Q: What does PBEsol+D3 give for ordered BaAgBiSe0.5S2.5 (No. 6) (remark: doubtful: it includes the strain energy of another functional's geometry)?
A: The energy of mixing from BaAgBiSe3 and BaAgBiS3 in the P21/m structure is 2.183 meV/atom.